As measured, Si (Fd-3m) has a band gap of 1.1 eV (bulk). Calculations on diamond cubic Si in Fd-3m, #227 with GLLB-SC yield a calculated energy gap of 1.10 eV. Measurements on bulk Mo2N (phase not stated) find a band gap of 0 eV (a metal, no gap). Calculations on the (10-11) face of molybdenum nitride (Mo2N) in R-3m, #166 (4.9 Å thick layer) with DFT-PBE yield a calculated energy gap of 0.00 eV. Experiment gives ZrO2 (phase not stated) a band gap of 5.8 eV (indirect). Calculations on zirconium oxide (ZrO2) in Pca2_1, #29 with HSE06@PBE yield a calculated energy gap of 5.90 eV. Calculations on the (001) face of MoPt2 intermetallic in Immm, #71 (8.3 Å thick layer) with r2SCAN+rVV10 yield a calculated energy gap of 0.00 eV. With PBE0@PBE, we obtain for ordered SrTe0.75Se0.25 in Pm-3m, #221 a calculated energy gap of 3.22 eV. Calculations on the (100) face of CoNiGeSi in P2_1, #4 (4.6 Å thick layer) with DFT-r2SCAN yield a calculated energy gap of 0.00 eV. Experiment gives bulk CdTe (phase not stated) a band gap of 1.44 eV (298 K, one of two phases listed, phase not identified). Calculations on the (10-10) surface of cinnabar CdTe in P3121 (5.2 Å film) with HSE06@PBE yield a calculated energy gap of 1.33 eV. Experiment gives bulk In2O3 (corundum (α), R-3c) an optical gap of 3.7 eV. With r2SCAN+rVV10, we obtain for the (0001) face of rhombohedral In2O3 (7.4 Å thick layer) a calculated energy gap of 2.06 eV. In experiments on bulk BAs (cubic, F-43m), the band gap is 1.81 eV. With r2SCAN+rVV10, we obtain for a two-dimensional structure of BAs in P6_3/mmc, #194 (1-layer) a calculated energy gap of 0.98 eV. Calculations on the (11-20) face of ordered In0.5Ga0.5Bi in P3m1, #156 (4.7 Å thick layer) with DFT-PBE yield a calculated energy gap of 1.09 eV. With DFT-PBE, we obtain for the (100) face of CrPAs in C2/m, #12 (3.6 Å thick layer) (remark: doubtful) a calculated energy gap of 0.00 eV. Calculations on the (11-20) face of yttrium aluminum nitride (YAlN2) in P3m1, #156 (6.9 Å thick layer) with HSEsol yield a calculated energy gap of 2.58 eV.